Computed values

crystal  space group  theory  result
CsRu(PO4)2  P-3c1  r2SCAN  energy of formation -2.00 eV per atom
Cs2TiI6  #225  r2SCAN  net moment 0.00 μB per atom
Ca2BN2Cl  R-3m  PBEsol, harmonic  lowest optical phonon at Γ (negative if imaginary) by PBEsol 77 cm⁻¹; highest phonon at Γ without the LO shift by PBEsol 1757 cm⁻¹; lowest phonon among the waves that double the cell (negative if imaginary) by PBEsol 41 cm⁻¹; most imaginary phonon (negative, or 0 if there is none) by PBEsol 0 cm⁻¹; top of the phonon spectrum by PBEsol 1814 cm⁻¹; mean phonon frequency by PBEsol 391 cm⁻¹
PbBiSe2F  #62  r2SCAN+rVV10  volume 26.2 Å³ per atom
vacancy-ordered double perovskite Rb2HfBr6  -  G₀W₀@r2SCAN, before the exciton  theoretical band gap by G0W0, before the exciton 5.70 eV
Tl2HfF6  #225  r2SCAN  density 6.97 g/cm³; energy above competing phases 62 meV/atom; cohesive energy 4.87 eV/atom
CdMnOF2  #9  r2SCAN+U  largest atomic moment 4.11 μB; magnetisation 0.00 T; lead of parallel spins over the best other order -26 meV per magnetic atom
K2NaInBi2  P-4m2  r2SCAN+rVV10  net moment 0.00 μB per atom
Rb2KTlF6  #225  r2SCAN0  net moment 0.00 μB per atom
W2Fe3Co  P63/mmc  PBEsol  volume 11.8 Å³ per atom
TiFeRu4Al2  #141  r2SCAN  net moment 0.00 μB per atom
MgCu4As2  R-3m  r2SCAN  energy of formation -0.13 eV per atom